Q: What does r2SCAN give for Hf₄Co₄Si₇ in I4/mmm?
A: The ρλ along the worst axis is 44.5 ×10⁻¹⁶ Ω m².

Task: estimate the r²SCAN+rVV10 result for Cr2SnTe4 in Fd-3m.
Answer: Cr 3d electron count per atom (filled states) 4.9, DOS-weighted average of E − EF over occupied Cr 3d states -2.55 eV, Sn 5s electron count per atom (filled states) 1.7, DOS-weighted average of E − EF over occupied Sn 5s states -7.16 eV, Sn 5p electron count per atom (filled states) 2.1 and Te 5s electron count per atom (filled states) 1.8

Q: What does r2SCAN give for ScFe₂Pd₈ in C2/m?
A: The mean Bader basin volume V_Bader of Sc is 9.8 Å3, the mean Bader basin volume V_Bader of Fe is 10.8 Å3 and the mean Bader basin volume V_Bader of Pd is 16.5 Å3.

Q: What does r2SCAN give for Zr₂Ni₂Cu in P4/mbm?
A: The mean Bader basin volume V_Bader of Zr is 13.9 Å3, the mean Bader basin volume V_Bader of Ni is 16.4 Å3 and the mean Bader basin volume V_Bader of Cu is 17.4 Å3.

Task: estimate the r2SCAN result for V₂CoPt in P4/mmm.
Answer: unscreened plasma energy of the conduction electrons 5.46 eV, minimum Drude plasma frequency over polarization directions 4.44 eV, first (lowest) plasmon energy 12.55 eV, plasmonic quality factor −ε1/ε2 at 633 nm 0.04, total solar absorptance of an opaque surface 35 % and T_vis of a 10 nm film 12 %

Task: estimate the r2SCAN result for W₂CoRh in I4/mmm.
Answer: ρλ along the worst axis 15.7 ×10⁻¹⁶ Ω m²

Task: estimate the r2SCAN result for Ba₂CuAg in Amm2.
Answer: bare plasma frequency ωpl 3.55 eV, √⟨v_F²⟩ 4.72 ×10⁵ m/s, bulk resistivity × electron mean free path 19.5 ×10⁻¹⁶ Ω m², minimum plasma energy ħω_p 2.83 eV, largest principal value of ωp 4.21 eV and ρ × λ (best axis) 14.6 ×10⁻¹⁶ Ω m²

Q: What does r2SCAN give for SrCaPt₂Ga₄ in Amm2 (remark: metallic, and in good metals electrons carry most of the heat)?
A: The κel at 300 K from the Wiedemann–Franz relation is 27 W/m·K, the B/G is 2.03, the P-wave velocity VP is 3.62 km s⁻¹, the shear sound velocity is 1.97 km s⁻¹, the Debye-averaged speed of sound is 2.20 km s⁻¹, the θ_Debye is 239 K and the amorphous limit of the lattice thermal conductivity is 0.56 W/m·K.

Q: What does r2SCAN give for Na2GeOsO6 in P1?
A: The minimum Ge–O interatomic distance is 1.84 Å, the minimum Os–O interatomic distance is 1.86 Å and the minimum Na–O interatomic distance is 2.28 Å.

Task: estimate the r2SCAN result for Mg₄Ni₂Ga₃ in C2/m.
Answer: average QTAIM charge of Mg 1.51 e, average QTAIM charge of Ni -1.56 e and average QTAIM charge of Ga -0.97 e

Task: estimate the r²SCAN+rVV10 result for Ba₃CeTe₇ in Imm2.
Answer: mean Bader basin volume V_Bader of Ba 28.8 Å3, mean Bader basin volume V_Bader of Ce 20.8 Å3 and mean Bader basin volume V_Bader of Te 44.0 Å3

Task: estimate the r²SCAN+rVV10 result for CH₈N₄O₄S in P-1.
Answer: N 2p electron count per atom (filled states) 3.9, mean energy of the filled nitrogen 2p states measured from the valence band edge -5.59 eV, S 3p electron count per atom (filled states) 1.2 and mean energy of the filled sulfur 3p states measured from the valence band edge -5.64 eV